With RPBE//rev-vdW-DF2, we obtain for SiF(a) + H(a) → HF(a) + Si(a) on Rh(111) (remark: not checked against measurements) a surface reaction energy ΔE, each adsorbate in its own cell of 1.85 eV.
With HSE06 on r2SCAN geometries, we obtain for an In atom (bonded to 6 O; to 5 O without the defect; 2.94 Å from the defect) at interstitial H (charge +1; as a hydroxyl; nearest metals In at 2.5 Å, In at 2.8 Å, In at 2.9 Å, In at 3.1 Å and In at 3.1 Å) in non-crystalline In–Ga–Zn oxide with [In]:[Ga]:[Zn] = 3:1:1 (remark: such values missed their lab check, which had only other elements; a learned potential made the glass) a ¹¹⁵In C_Q of -374 MHz.
With a collision-limit estimate on ωB97M(2)//PBE0-D3(BJ), we obtain for the gas-phase reaction TaFCl4 → TaFCl3 + Cl (remark: not checked against measurements) a log10 of an upper bound on the high-pressure rate constant in s⁻¹ at 200 °C of -23.4, a log10 of an upper bound on the high-pressure rate constant in s⁻¹ at 300 °C of -16.2 and a log10 of an upper bound on the high-pressure rate constant in s⁻¹ at 400 °C of -11.2.
With LAK on r2SCAN geometries, we obtain for an O atom (neighbours In at 2.16 Å (which has 5 O), In at 2.17 Å (4 O), In at 2.25 Å (6 O), In at 2.33 Å (6 O); 2.86 Å from the defect) at an O vacancy (charge +1; the missing O was bonded to 3 In and 1 Zn; nearest metals Zn at 2.0 Å, In at 2.1 Å, In at 2.5 Å, In at 3.0 Å and Zn at 3.6 Å) in non-crystalline In–Ga–Zn oxide with [In]:[Ga]:[Zn] = 4:2:3 (remark: not checked against measurements; a learned potential made the glass; it may ionize in a larger cell; this form is never the stable one in HSE06) a contact hyperfine parameter for O-17 of -95.0 MHz, an oxygen-17 principal hyperfine parameter A of smallest magnitude of -84.0 MHz, a ¹⁷O hyperfine coupling A_yy (intermediate-magnitude principal value) of -84.0 MHz and a largest-magnitude ¹⁷O A-tensor principal component of -116 MHz.
With r2SCAN with a full core hole, we obtain for an O atom (neighbours Zn at 1.88 Å (which has 4 O), Zn at 1.91 Å (4 O), Zn at 1.96 Å (4 O)) in amorphous In-Zn-O with In:Zn = 1:3 (quenched structure 1, no defects, broadening of 1 eV, energy axis shifted so the ZnO peak matches experiment) (remark: such values missed their lab check; a learned potential made the glass) an O K-edge absorption onset at a cross section of 0.25 Mb of 531.60 eV, a centre of gravity of the oxygen K-edge X-ray absorption spectrum over 528–548 eV of 538.74 eV, an O K-edge XAS peak position (1st of 2 peaks) of 533.9 eV and an O K-edge absorption peak energy (2nd of 2 peaks) of 537.1 eV.
Calculations on the gas-phase reaction Pt(CH3)2(cod) → Pt(cod) + C2H6 (cod: 1,5-cyclooctadiene) with optB88-vdW//PBE0-D3(BJ) (remark: not checked against measurements) yield a molar reaction enthalpy at 298 K of 171.5 kJ/mol.
With ωB97M-V/SMD//B3LYP-D4, we obtain for the third intermediate in the aqueous cleavage of the Ti-O bond of Ti(OH)3-OTi(OH)3 (a cluster model of TiO2) by H2O2 (keeping its O-O bond) (3 further explicit waters, etchant at 1 mol/L, a path on which the metal first binds the new group; at this point: with the bond whole and a new group other than water on the metal) a WBI(Ti–O_leaving) of 0.61, a central Ti atomic charge (IAO) of 1.43 e and a leaving O atom charge (IAO) of -0.74 e.
Calculations on the gas-phase dissociative ionization e⁻ + SiH3(OSiMe3) → SiH3 + OSiMe3⁺ (rearranged) + 2 e⁻ with PBE0-D3(BJ)//ωB97X-D3(BJ) (remark: not checked against measurements) yield a thermochemical reaction threshold ΔE(0 K) of 11.27 eV.
With ωB97M-V//ωB97X-D3(BJ), we obtain for gaseous MoCp2(NH2)2 (name: diamidobis(cyclopentadienyl)molybdenum) (remark: not checked against measurements) a vertical IP of 6.34 eV and an adiabatic ionization energy (AIE) including structural rearrangement of the cation of 5.93 eV.
With binary-encounter-Bethe (BEB) theory on Hartree-Fock orbitals with an ωB97M-V threshold, we obtain for gaseous InMe(NH2)2 (name: diamido(methyl)indium) (remark: not checked against measurements) a total electron ionization (EI) cross-section maximum of 12.3 Å² and an electron energy at the peak of the ionisation cross section of 78 eV.
Calculations on individual Pd atom on a free-standing 1H-MoSe₂ membrane with a defect cut from its upper face by removing one Mo and three Se atoms bonded to it with HSE06+rVV10 on r2SCAN+rVV10 geometries (remark: the same calculation in r2SCAN+rVV10 missed its lab check) yield an E_bind at the most favourable binding site, free-atom reference, positive when bound of 4.60 eV, a saddle-point energy for passing through, measured from the free-atom limit of -4.05 eV, a lowest-energy-site energy with respect to an adatom on the pristine monolayer of -2.53 eV and a transition-state energy of through-layer migration, adatom on the pristine layer as reference of -1.98 eV.
Calculations on a pair of neutral F and Tc atoms in vacuum (for the lowest-energy unrestricted determinant found) with scalar-relativistic ωB97M-V (remark: unlike r2SCAN's) yield a net number of unpaired spins at a separation of 0.2 Å of 0.00 and a net number of unpaired spins at a separation of 1.3 Å of 0.00.
Calculations on a free-standing (111) slab, 0.71 nm thick, of scandium trialuminide [Pm3̄m] (3 atomic layers thick, top surface covered by an ordered hydrogen overlayer at 3.5 atoms nm⁻², T = 300 K, current ∥ [101̄]) with RPBE on rescaled r2SCAN geometries (remark: not checked against measurements) yield a Sharvin conductance per unit width with E_F shifted by -0.2 eV of 3.97 G₀/nm, a Sharvin conductance per unit width with E_F shifted by -0.1 eV of 3.50 G₀/nm, a Sharvin conductance per unit width with E_F shifted by +0.1 eV of 3.36 G₀/nm and a Sharvin conductance per unit width with E_F shifted by +0.2 eV of 4.23 G₀/nm.
With B3LYP-D4/C-PCM, we obtain for the third transition state in the aqueous cleavage of the Si-O bond of Si(OH)3-OB(OH)3⁻ (a cluster model of borosilicate glass) by HF with H3O⁺ (3 further explicit waters, etchant at 1 mol/L, its parts already together, associative path; at this point: H transfer) a Si–O distance to the leaving group of 1.700 Å and an absolute value of the imaginary frequency of 378 1/cm.
With transition-state theory on optB88-vdW//r2SCAN+rVV10, we obtain for the reaction [C2H3O2]* + Ru(EtCp)2 → EtCp* + [C2H3O2]Ru(EtCp)* (Ru(EtCp)2 = bis(ethylcyclopentadienyl)ruthenium) at a full inhibitor layer of acetic acid (bound by AcOH + OH* → C2H3O2* + H2O; 5.7 per nm²), less one molecule per cell, on wz-CoO(0001) with 5.7 bridging OH nm⁻², as a model of the native oxide on cobalt (at a gas pressure of 10 Pa, in a 1.40 nm² simulation cell) (remark: not checked against measurements; from a constrained structure, not a true saddle; this method nearly closes the oxide's gap; with estimated vibrations) a log10 of the surface reaction rate constant relative to the adsorbed state, k in s⁻¹, T = 250 °C of -31.5.
Calculations on an MFM capacitor at V = 0 (film: Pca21 ZrO₂ (001), both electrodes: Pd (111)) (8 cation planes thick, fcc Pd strained to fit the film, abrupt single-domain model, polarization counted from cubic fluorite, planes counted from the interface that the polarization points away from) with r2SCAN+rVV10 (remark: not checked against measurements; the electrode is strained by up to 5.9%) yield a DOS at the Fermi level in cation layer 7 of 0.0071 per eV per cation and a DOS at the Fermi level in cation layer 8 of 0.036 per eV per cation.